Computed values

formula & symmetry & method & reflectance (450 nm) [%] & reflectance (550 nm) [%] & reflectance (633 nm) [%] & reflectance (650 nm) [%] \\
\hline
SrZn4 & I4/mmm & DFT-r2SCAN & 70 & 71 & 71 & 74 \\
HgMo6S8 & R-3 & DFT-r2SCAN & 45 & 41 & 46 & 46 \\